{"formula": "PtCo5Al2", "sg": "R-3m", "xc": "PET-OMat-S (machine-learned potential)", "VRH shear modulus G [GPa]": 39.92, "VRH Young's modulus [GPa]": 111.8, "single-crystal elastic constant C11 [GPa]": 305.4, "single-crystal elastic constant C12 [GPa]": 149.0, "single-crystal elastic constant C13 [GPa]": 105.6, "single-crystal elastic constant C33 [GPa]": 346.5}